Simulation summary

LDA on r2SCAN+rVV10 geometries predicts that a free-standing HfO2 slab (parent phase: polar orthorhombic Pca21, orientation: (011), cation layers: 8) (spontaneous polarization along c, positive termination gains 1 Cl⁻ and negative termination gains 1 H⁺, both per 37 Å²) (remark: not checked against measurements) has a surface energy γ (mean of both faces, relative to the crystal and free HCl at 0 K) of 1.2 J/m^2, an energy with respect to the bulk monoclinic (P21/c) phase and isolated HCl at 0 K of 408.2 meV per cation and an E_rel of the parent crystal (reference: bulk monoclinic P21/c) of 48.6 meV per cation.
PBEsol on r2SCAN+rVV10 geometries gives a slab model of the tetragonal ZrO2 (001) surface (P42/nmc, free-standing, 6 cation layers) (indices based on a 3.6 × 3.6 × 5.2 Å unit cell, 1×2 in-plane supercell, no adsorbates) (remark: not checked against measurements) a surface energy γ (mean of both faces) of 1.4 J/m^2, a relative energy with the bulk monoclinic (P21/c) phase set to zero of 442.7 meV per cation, an E_rel of the parent crystal (reference: bulk monoclinic P21/c) of 78.7 meV per cation and an abs(E_vac(top face) − E_vac(bottom face)) of 0.00 eV.